DFT results

SiCl₃CH₃ on the Ni/Si-terminated NiSi(010) surface (b < a < c setting) | rev-vdW-DF2 (remark: this method missed its lab check) | adsorption energy (negative if bound) -0.43 eV | formation energy (against CH4(g), SiH4(g), HCl(g) and H2(g)) -2.81 eV
anatase titanium dioxide, Cu substituting for Ti, μ_tot(q = 0) = 3 μB, μ_tot(q = -1) = 2 μB | HSE06 (remark: the same atoms are lower as another defect; such energies were too low in their lab check) | vertical emission energy if radiative (electron capture at charge 0) 1.76 eV